{"formula": "ordered ZnSe0.75Te0.25", "sg": "Amm2, orthorhombic", "xc": "RPBE", "remark": "doubtful: it includes the strain energy of another functional's geometry", "formation energy from the elements [eV per atom]": -0.58}
{"formula": "Ge5SSeTe3", "sg": "Cm, monoclinic", "xc": "SevenNet-l3i5 (machine-learned potential)", "formation energy from the elements [eV per atom]": -0.14}
{"formula": "2H-S2Sn", "case": "sheet, 1L", "xc": "PET-MAD-S 1.6 (machine-learned potential)", "remark": "doubtful: it includes the strain energy of another functional's geometry", "formation energy from the elements [eV per atom]": -0.50}
{"formula": "CoNi2Si6", "sg": "Immm, orthorhombic", "xc": "GGA-PBEsol", "formation energy from the elements [eV per atom]": -0.53}
{"formula": "C5GeSi5Sn", "sg": "Pm, monoclinic", "xc": "GGA-PBEsol", "formation energy from the elements [eV per atom]": 0.21}
{"formula": "ordered GeSe0.5Te0.5", "sg": "P21/m, monoclinic", "xc": "rev-vdW-DF2", "formation energy from the elements [eV per atom]": -0.16}
{"formula": "CHf4N3", "sg": "I4/mmm, tetragonal", "xc": "r2SCAN meta-GGA", "formation energy from the elements [eV per atom]": -1.84}
{"formula": "GeLa2Ru6Si3", "sg": "P-6m2, hexagonal", "xc": "GGA-PBEsol", "formation energy from the elements [eV per atom]": -0.58}
{"formula": "AlIn2NP2", "sg": "P3m1, trigonal", "xc": "PBEsol+D3(BJ)", "remark": "doubtful: it includes the strain energy of another functional's geometry", "formation energy from the elements [eV per atom]": -0.16}
{"formula": "GeWO5", "sg": "Pmma", "xc": "r2SCAN meta-GGA", "remark": "doubtful: it includes the strain energy of another functional's geometry", "formation energy from the elements [eV per atom]": -1.81}
{"formula": "ordered GeS0.5Se0.5", "sg": "P21/m, monoclinic", "xc": "DFT-LDA", "formation energy from the elements [eV per atom]": -0.29}
{"formula": "Al3As2InSb2", "sg": "Pm, monoclinic", "xc": "PET-OMAD-S (machine-learned potential)", "formation energy from the elements [eV per atom]": -0.22}